Formula	Symmetry	System	Method	Result
In2SbSe	P4/mmm, no. 123	(110) surface plane, film 5.9 angstroms in thickness	GGA-PBEsol	near-Fermi-level density of states (DOS, window half-width ≈ 0.2 eV) 0.301 states/eV per atom
MgIr2In	Fm-3m, no. 225	-	GGA-PBEsol	near-Fermi-level density of states (DOS, window half-width ≈ 0.2 eV) 0.300 states/eV per atom; average v_F 8.668 10⁵ m/s